DFT results

[EAM (force field)] orthorhombic Mo5 Ta1 Ti1 (Fmm2): lowest optical phonon frequency at Γ (imaginary shown as negative) = 51.08 cm⁻¹
[HSE06] monoclinic Pt1 Se3 Te1 V1 (C2/m): net magnetic moment μ = 0.3 μB per atom
[r²SCAN+rVV10] orthorhombic Cd1 Ga2 Mg1 Pt4 (Cmmm): formation energy = -0.6 eV per atom
[r²SCAN] trigonal Hg1 Mg2 S2 Te1 (P3m1): D_calc = 4.542 g/cm³, mean nearest-neighbor separation = 2.529 Å, a = 4.236 Å, lattice parameter c = 20.75 Å, mean bond length between the Mg site and its 4 nearest neighbours = 2.564 Å